| Crystal | Case | Functional | Remark | Implicit solvation term in ΔG‡ (25 °C) [kJ mol⁻¹] | ZPE correction to the activation free energy at 25 °C [kJ mol⁻¹] | Thermal enthalpy contribution to ΔG‡ at 25 °C [kJ mol⁻¹] | Activation entropy term −TΔS‡ at 25 °C [kJ mol⁻¹] |
|---|---|---|---|---|---|---|---|
| H₂O₂/HF-mediated oxidation of the Ge-Ge bond of GeH₂(GeH₃)-GeH₃ (cluster model for Ge) in water | 1 mol dm⁻³ preassociated etchant, 3 further water molecules treated explicitly, oxidation in one elementary step | ωB97M-V/SMD//B3LYP-D4 | this method missed its lab check; B3LYP-D4 and ωB97M-V disagree, so the saddle may be misplaced; probably too high, as this functional overestimates saddles with a long O-O bond; ωB97M-V's barriers for Ge and SiGe are far above those from measured etch rates | -2.5 | -8.2 | 3.6 | 45.0 |
| Sn–O bond breaking in Sn(OH)₃–OIn(OH)₂(H₂O) by HF₂⁻ (aq), a cluster model of oxides of In, Ga, Zn or Sn such as IGZO or ITO | pathway with the entering group first bound to the metal, at 1 M etchant with 3 more explicit waters | ωB97M-V/SMD//B3LYP-D4 | this method missed its lab check; the metal has fewer neighbors than in many solids, so may react far more easily than its film; the metal may hold too few waters; ωB97M-V's barriers on metals are below measured ones; forms with a further bridge, which can be much lower, were left out | 35.4 | 3.6 | -2.7 | 4.7 |